Computed values

Task: estimate the PET-OMATPES scaled to r2SCAN, in a cluster expansion on structures that the potential relaxed and DFT didn't result for L12 MnPt3 [Pm-3m, cubic].
Answer: critical temperature for disordering from a machine-learned interatomic potential's cluster expansion, scaled to density functional theory 2920 K, DFT-scaled temperature for complete loss of chemical long-range order from an MLIP cluster expansion (CE) 3010 K, antisite fraction at 1000 K (MLIP cluster expansion scaled to DFT) 0.0 % and DFT-scaled ordering energy (ML potential cluster expansion) 149 meV per atom

Task: estimate the hybrid DFT (HSE06) result for CuZn3InS5 [C222_1, orthorhombic].
Answer: computed lowest direct bandgap 2.18 eV, computed Eg^SOC 2.17 eV, crystallographic density Dx 4.31 g/cm^3 and energy relative to competing phases 3 meV per atom

Task: estimate the DFT (r2SCAN) result for Sr8PbY3Cu8Nb4O32 [Immm, orthorhombic].
Answer: B0 141 GPa

Q: What does r2SCAN+U give for Zr7RuMo8O32 [I-42m, tetragonal]?
A: The B0 is 273 GPa.